Computed values

At the DFT (PBEsol) level, monoclinic CdMg3O4 (space group C2/m) shows a CBM effective mass of 0.28 mₑ. At the r²SCAN+rVV10 level, orthorhombic LaN2OTa (space group Pmc21) shows a CBM effective mass of 0.47 mₑ. According to DFT (r2SCAN), tetragonal GaInSe4Zn (space group I-4) has a CBM effective mass of 0.15 mₑ. At the rVV10 level, hexagonal Al2SeTe (space group P-6m2) (remark: doubtful) shows a CBM effective mass of 0.16 mₑ. At the rSCAN level, monoclinic Ag3AlGa2Se6 (space group C2) shows a CBM effective mass of 0.10 mₑ. At the GLLB-SC level, cubic Al2RuTi (space group F-43m) (remark: doubtful) shows a CBM effective mass of 0.50 mₑ. According to mTASK, orthorhombic AsBa4Br2Cl3 (space group Imm2) has a CBM effective mass of 0.59 mₑ. According to N12, rhombohedral As3Ir4SbSe4 (space group R3) (remark: doubtful) has a CBM effective mass of 0.40 mₑ. According to TASK, CsZn2BO3Cl2 (space group R32) has a CBM effective mass of 0.59 mₑ. According to DFT (r2SCAN), orthorhombic AlAuS3Sr (space group Cmcm) (remark: doubtful) has a CBM effective mass of 0.48 mₑ. At the DFT (PBEsol) level, cubic AuBeLiZr (space group F-43m) shows a CBM effective mass of 0.96 mₑ. According to rev-vdW-DF2, rhombohedral F6GaRh (space group R-3) has a CBM effective mass of 3.36 mₑ. According to DFT (PBEsol), trigonal Ga3N6Sc2Y (space group P-3m1) has a CBM effective mass of 0.28 mₑ. According to rMS-RPBEl, CsRbN3I (space group P4212) has a CBM effective mass of 0.77 mₑ. According to vdW-DF3-opt1, CsNaTe (space group P-6m2) has a CBM effective mass of 0.23 mₑ. At the hybrid DFT (HSE06) level, NaLu2NbO6 (space group R3) (remark: doubtful) shows a CBM effective mass of 2.67 mₑ. At the DFT (r2SCAN) level, tetragonal InKS2 (space group I-4m2) shows a CBM effective mass of 0.27 mₑ. According to DFT (PBEsol), AgPO3 (space group C2/m) has a CBM effective mass of 0.42 mₑ. According to DFT (r2SCAN), tetragonal GaInMgTe4 (space group I-4) (remark: doubtful) has a CBM effective mass of 0.47 mₑ. At the DFT-LDA level, monoclinic Br3CaClInTl (space group Cm) (remark: doubtful: it relaxed to a cell whose proportions differ from the given one's by over 8%) shows a CBM effective mass of 0.55 mₑ. At the SOGGA11 level, monoclinic BiLaNa2Se4 (space group P2/m) shows a CBM effective mass of 0.34 mₑ. At the AM05 level, monoclinic dicalcium diphosphate (Ca2P2O7) (space group C2/m) shows a CBM effective mass of 0.50 mₑ. At the EV93 level, cubic AuCl3Li4 (space group Pm-3m) (remark: doubtful) shows a CBM effective mass of 0.51 mₑ. According to DFT (r2SCAN), Na3InP2O8 (space group C2/m) has a CBM effective mass of 0.52 mₑ. At the DFT (r2SCAN) level, LaYTa2O8 (space group C2) (remark: doubtful) shows a CBM effective mass of 1.34 mₑ. At the DFT (r2SCAN) level, CdZn2SeTe2 (space group P2) shows a CBM effective mass of 0.08 mₑ. According to DFT (PBEsol), trigonal AlCs2H6Li (space group P-3m1) has a CBM effective mass of 0.43 mₑ. According to hybrid DFT (HSE06), monoclinic Ca4N6NbTa (space group C2) has a CBM effective mass of 0.41 mₑ. According to DFT (r2SCAN), tetragonal CuLi5O2Te (space group P4/mmm) has a CBM effective mass of 0.68 mₑ. At the hybrid DFT (HSE06) level, tetragonal AgAl2CuTe4 (space group I-42m) shows a CBM effective mass of 0.15 mₑ. According to DFT (PBEsol), monoclinic Cd3HgSTe4Zn (space group Cm) (remark: doubtful: the gap is so narrow that the bands may be inverted) has a CBM effective mass of 0.03 mₑ. According to DFT (r2SCAN), orthorhombic Cd4MgO7Zn2 (space group Imm2) has a CBM effective mass of 0.14 mₑ.